Simulation summary

ωB97M-V//ωB97X-D3(BJ) gives the gas-phase dissociation ZnMe(O2CH) → ZnMe + O2CH (remark: not checked against measurements) a bond cleavage energy at 0 K of 4.68 eV. HSE06 (relaxed in HSE06) gives O vacancy in amorphous In–Zn–O with a cation ratio In:Zn of 1:1 (162-atom supercell, sample 7) (remark: a learned potential made the glass; not checked against measurements; corrected for the glass's own relaxation) an E_m (long-range, from the deepest site), q = +2 of 1.43 eV. B2GP-PLYP-D3(BJ)//ωB97X-D3(BJ) gives the gas-phase dissociative ionization e⁻ + Si(NMe2)3(OiPr) → Si(NMe2)2(OiPr)⁺ + NMe2 + 2 e⁻ (remark: not checked against measurements) a reaction threshold energy from thermochemistry at 0 K of 9.35 eV. ωB97M-V without VV10//ωB97X-D3(BJ) gives gaseous AlH(NiPr2) (name: (diisopropylamido)hydridoaluminium) (remark: not checked against measurements) an electronic contribution to the mean static polarizability of 18.1 Å3. HSE06 on r²SCAN geometries gives a Ga atom (bonded to 4 O at 1.83 to 1.89 Å) (the higher in coupling of 2 such) in Ga2O3 in the amorphous state (quenched structure 2, no defects) (remark: such values missed their lab check; a learned potential made the glass) a ⁷¹Ga quadrupolar coupling constant C_Q of 18.8 MHz. HSE06 ΔSCF on r²SCAN+rVV10 geometries predicts that a surface O atom (bonded to Si, and to Si of the adsorbate; level with the adsorbate-free surface's top heavy atom) beside the adsorbed product of the step O-H* + SiMe3(NMe2) → O-SiMe3* + HNMe2 on Si(111), with one OH on each top Si atom (coverage 0.87 per nm²) (remark: its lab check passed, but had no case like this; an idealized termination; the product may have lower forms) has a binding energy E_b of the oxygen 1s level with respect to the vacuum level of the surface without adsorbates (calibrated to one measured line) of 535.59 eV. RPBE//rev-vdW-DF2 gives Ru(dmbd)(CO)3 adsorbed on Ru(0001) precovered with 7.5 H per nm² (1.59 nm² cell, dmbd: 2,3-dimethylbutadiene) (remark: the same calculation in rev-vdW-DF2 missed its lab check on clean surfaces; a ligand is bound by another atom than usual; an adsorbed state may be short-lived) a ΔE_ads relative to the clean surface (positive = weaker adsorption) of 0.35 eV. rev-vdW-DF2 predicts that Ir(CO)3 adsorbed on Al/Ir-terminated IrAl(110) has a Bader charge on the adsorbate (net) of -1.04 e, a ΔΦ (after minus before adsorption) at one adsorbate per 1.02 nm² of 0.54 eV and a highest harmonic vibrational frequency of the adsorbate of 2028 1/cm.